Computed values

Q: What does r²SCAN+rVV10 with HSE06 band edges give for La₃TaO₇ (110) (Cmcm) with a NbB₂ (11-20) (P6/mmm) overlayer (remark: this method failed a lab check: a barrier's change between two metals on one substrate)?
A: The barrier height ΦBn is 1.91 eV and the barrier height ΦBp is 3.02 eV.

Task: estimate the r²SCAN with HSE06 band edges result for a V₃B₂/4H-SiC (0001) stack (remark: this method failed its lab check).
Answer: barrier height ΦBn 0.99 eV and barrier height ΦBp 2.15 eV

Task: estimate the r²SCAN with hybrid band edges result for Zn₀.₇Ti₀.₃O₁.₃ deposited on 4H-SiC (remark: a learned potential made the glass; this method failed a lab check: barrier for electrons).
Answer: conduction band offset of Zn₀.₇Ti₀.₃O₁.₃ with respect to 4H-SiC -0.556 eV

Q: What does r²SCAN with hybrid band edges give for SiN₀.₃₆O₁.₄₅ deposited on 1L-WS₂ (remark: a learned potential made the glass; this method failed its lab check)?
A: The conduction band offset of SiN0.36O1.45 with respect to WS2 is 2.505 eV and the valence band offset of WS2 with respect to SiN0.36O1.45 is 2.801 eV.